Simulation summary

[r2SCAN meta-GGA] Au1 In1 Pd2 Sn2 (11-20) in P-3m1, No. 164, 6.8 Å film: work function = 4.46 eV
[DFT (PBEsol)] Ge1 Si1 Zr3 in C2/m, No. 12, substitutional Sn impurity at the Si site, 1 in 6: ΔE_sub = 1.25 eV
[HISS] HgGa4P4Se in Cm: computed widest band gap in the vicinity of the Fermi level = 2.195 eV, computed energy separation between the highest filled and lowest empty states = 2.195 eV
[HISS] Al1 Cl6 Co1, substitutional Zn impurity at the Co site in a sheet, 1 in 4 (remark: doubtful): VBM depth below vacuum = 9.07 eV
[HSE06 hybrid DFT] Cd2 Te3 Zn1 in Pm, No. 6, substitutional I impurity at the Te site (site 5 of 6), 1 in 12: computed widest band gap in the vicinity of the Fermi level = 1.483 eV, computed energy separation between the highest filled and lowest empty states = 0.000 eV
[r2SCAN meta-GGA] Mg12FePd11In4 in C2/m: cell parameter a = 15.54 Å, b-axis length = 8.951 Å, lattice parameter c = 8.869 Å
[MS-PBEl] Ag1 Y5 (110) in P4/mmm, No. 123, 5.0 Å film: average DOS within approximately ±0.2 eV of the Fermi level = 1.998 states/eV per atom
[MACE-MPA-0 (machine-learned potential)] As1 P3 Pd2 Sr1 in Imm2, No. 44: E_form = -0.58 eV/atom